DFT results

Compound	Symmetry	Case	Theory	Remark	Zero-phonon line (ZPL) for electron capture at q = 0 [eV]	E_rel (e⁻ capture at q = 0) [eV]	avg. phonon energy (e⁻ capture at q = 0) [meV]	Lower-bound estimate of the Huang–Rhys parameter S for electron trapping in charge state 0	Classical electron capture barrier ΔEb (initial charge 0) [eV]	Emission FWHM at room temperature for electron capture in charge state 0 [eV]
MgAl₂O₄ spinel	Fd3̄m	Mg-site Ag (Ag_Mg)	r2SCAN with HSE06 band edges	this method missed its lab check on levels	4.27	0.96	87	11.0	2.86	0.70